First-principles data

Ge2 Se1 Te3 Zn2 in P4/mmm, tetragonal
functional: PW91
remark: doubtful
average DOS within approximately ±0.2 eV of the Fermi level: 0.226 states/eV per atom

B2 CoFe in Pm-3m
functional: DFT-PBE
average DOS within approximately ±0.2 eV of the Fermi level: 0.647 states/eV per atom
mean magnitude of the group velocity on the Fermi surface: 4.163 10⁵ m/s
spin polarization near the Fermi level: -52.16 %
highest spin magnetic moment among all atomic sites: 2.821 μ_B
lab value: ordered moment 2.9 μB (for Fe, ordered alloy, neutron diffraction and magnetometer)

La-Ni-Zn-Bi compound La2NiZnBi4 in P-4m2, tetragonal, at a pressure of 4 GPa
functional: LAK
average DOS within approximately ±0.2 eV of the Fermi level: 0.406 states/eV per atom

Ni2Ti2As3F3 in R3
functional: SCAN
average DOS within approximately ±0.2 eV of the Fermi level: 0.658 states/eV per atom

MoCoSi in F-43m
functional: DFT-PBE
average DOS within approximately ±0.2 eV of the Fermi level: 1.267 states/eV per atom
mean magnitude of the group velocity on the Fermi surface: 1.814 10⁵ m/s
spin polarization near the Fermi level: 53.14 %
highest spin magnetic moment among all atomic sites: 0.437 μ_B

manganese niobium arsenide (MnNbAs2) in P-3m1, trigonal
functional: DFT-PBE
remark: doubtful: it relaxed to a cell whose proportions differ from the given one's by over 8%
average DOS within approximately ±0.2 eV of the Fermi level: 0.596 states/eV per atom
mean magnitude of the group velocity on the Fermi surface: 3.377 10⁵ m/s
spin polarization near the Fermi level: -34.86 %
highest spin magnetic moment among all atomic sites: 3.546 μ_B

Al1 B1 Bi2 in R3m, rhombohedral, at a pressure of 3 GPa
functional: DFT-r2SCAN
average DOS within approximately ±0.2 eV of the Fermi level: 0.095 states/eV per atom

TiPtTe4 in P2/m, at 4 GPa
functional: PBE+D3(BJ)
average DOS within approximately ±0.2 eV of the Fermi level: 0.595 states/eV per atom

W-Mo compound WMo2 in C2/m, monoclinic, (001) biaxial strain, ε = +2%
functional: RPBE
average DOS within approximately ±0.2 eV of the Fermi level: 0.550 states/eV per atom

indium copper antimonide (InCu2Sb) in P-6m2, hexagonal
functional: vdW-DF-cx
average DOS within approximately ±0.2 eV of the Fermi level: 0.306 states/eV per atom
mean magnitude of the group velocity on the Fermi surface: 10.02 10⁵ m/s

manganese tin nitride (Mn4SnN4) in P-43m, cubic
functional: DFT-PBEsol
remark: doubtful
average DOS within approximately ±0.2 eV of the Fermi level: 0.524 states/eV per atom
spin polarization near the Fermi level: 58.36 %
highest spin magnetic moment among all atomic sites: 2.722 μ_B

tungsten hafnium selenide (WHfSe4) in P3m1, trigonal
functional: rSCAN
average DOS within approximately ±0.2 eV of the Fermi level: 0.276 states/eV per atom

Co-Ni-Cu-Zn compound Co3NiCu3Zn in P-6m2, hexagonal, at a pressure of 8 GPa
functional: DFT-PBEsol
average DOS within approximately ±0.2 eV of the Fermi level: 0.800 states/eV per atom
spin polarization near the Fermi level: -51.78 %
highest spin magnetic moment among all atomic sites: 1.492 μ_B

C2 Nb1 Si1 in R3m, rhombohedral
functional: MS2
average DOS within approximately ±0.2 eV of the Fermi level: 0.440 states/eV per atom
mean magnitude of the group velocity on the Fermi surface: 3.389 10⁵ m/s

ScBP2 in P-3m1, -0.75% uniaxial strain along [0001]
functional: PBE+D3(BJ)
average DOS within approximately ±0.2 eV of the Fermi level: 0.460 states/eV per atom
E_strain: 0.624 meV per atom
axial stress under uniaxial loading (tensile positive): -2.062 GPa

scandium indium aluminum arsenide (ScInAl2As4) in P4/mmm, tetragonal
functional: DFT-r2SCAN
average DOS within approximately ±0.2 eV of the Fermi level: 0.279 states/eV per atom